DFT results

compound, space group, case, functional, remark, net magnetization [Bohr magnetons per atom]
Pb2RuBiO6, -, "slab cut parallel to the (001) plane, film thickness ~8 Å, plane indexed on the ordered lattice, Sn replacing the outermost Pb atoms", HISS, -, 0.30
tetragonal K2NiCl5, "I4mm, tetragonal", -, DFT-LDA, -, 0.12
tetragonal MnIn, "P4/mmm, tetragonal", -, HSE, -, 2.16
tetragonal MoIr2Co, "I4/mmm, tetragonal", "(100) slab, 7.6 Å thick layer", r²SCAN+rVV10, -, 0.49
Nb2WVS8, Pmm2, -, SOGGA, doubtful, 0.12
cubic FrRbMnF6, "F-43m, cubic", -, r²SCAN, -, 0.33
tetragonal HfTa2Mn3, "P4/mmm, tetragonal", "(110) slab, 4.3 Å thick layer", r²SCAN, -, 0.96
orthorhombic barium cobaltite (BaCoO3), "Cmcm, orthorhombic", "(100) slab, 5.7 Å thick layer", HSE, -, 0.60
monoclinic Fe2Pd8Au, "C2/m, monoclinic", "(110) slab, 11.2 Å thick layer", HSE, -, 0.86
Cr3Pt3Au2, Cmmm, -, r²SCAN, not the ground state, 1.48
CoSe2, -, "(001) film, about 10 Å thick, with S for the outermost Se", HSE, -, 0.09
monoclinic IrCo5, "Cm, monoclinic", "(010) slab, 7.6 Å thick layer", r²SCAN, -, 1.71
trigonal La2Fe3, "P-3m1, trigonal", -, HISS, -, 1.08
Ru4Co4NiRh3, Fmm2, -, GGA-PBEsol, -, 0.52
tetragonal La4Ni5PtMn2Si8, "I-42m, tetragonal", -, N12, -, 0.24
MnAu6CdAg, Cm, -, HSE, -, 0.52
tetragonal Fe2ZnAl, "I-4m2, tetragonal", "(100) slab, 5.4 Å thick layer", HSE, -, 1.45
Fe2PdNi6, -, "slab cut parallel to the (001) plane, film thickness ~7 Å, plane indexed on the ordered lattice, Pt replacing the outermost Ni atoms", SOGGA, -, 1.09
rhombohedral Co3AgCu3, "R3m, rhombohedral", -, GGA-PBEsol, -, 0.70
orthorhombic Cu2NiO3, "Pmmn, orthorhombic", "(100) slab, 3.9 Å thick layer", r²SCAN, not the ground state, 0.66
tetragonal MnPt2Al, "P4/mmm, tetragonal", "(110) slab, 16.1 Å thick layer", DFT-LDA, not the ground state, 1.01
tetragonal Fe6CoPt2Ni, "P4mm, tetragonal", "(110) slab, 3.8 Å thick layer", r²SCAN, -, 2.23
rhombohedral Tl2MnSnCl6, "R-3, rhombohedral", "(10-10) slab, 8.6 Å thick layer", r²SCAN, not the ground state, 0.50
trigonal NiRhF6, "P312, trigonal", "(11-20) slab, 9.5 Å thick layer", HISS, -, 0.38